{"formula": "Mo3WO12", "sg": "Cm", "case": "+3% biaxial strain in the (001) plane, other dimensions held", "xc": "LDA", "calculated minimum vertical band gap [eV]": 1.929}
{"formula": "Ti2MoSn", "sg": "P4_2/mmc, No. 131", "xc": "TM", "remark": "doubtful: it includes the strain energy of another functional's geometry", "ΔEf [eV/atom]": -0.30}
{"formula": "Ti3Pb", "sg": "Pm-3m, No. 221", "xc": "BLYP", "mean atomic volume [Å^3/atom]": 19.6}
{"formula": "LiCa4TaNb2O12", "sg": "I4/mmm", "xc": "MACE-MPA-0 (machine-learned potential)", "remark": "without LO-TO splitting", "highest-frequency Γ mode without LO–TO splitting [cm⁻¹]": 889}